At the DFT (r2SCAN) level, the (01-1) surface of Ca<sub>5</sub>Ge<sub>3</sub>O<sub>11</sub> (space group P-1) shows an E<sub>vac</sub> − E<sub>VBM</sub> of 5.90 eV. At the r2SCAN+rVV10 level, the (110) surface of In2PbTe (space group I-42d) shows an E<sub>vac</sub> − E<sub>VBM</sub> of 4.36 eV. According to DFT (r2SCAN), the (11-20) surface of ordered Mg<sub>0.2</sub>Zn<sub>0.8</sub>S (space group P3m1) has an E<sub>vac</sub> − E<sub>VBM</sub> of 6.35 eV. At the r2SCAN+rVV10 level, the (11-20) surface of indium aluminum sulfide InAlS<sub>3</sub> (space group P6<sub>1</sub>) shows an E<sub>vac</sub> − E<sub>VBM</sub> of 6.44 eV.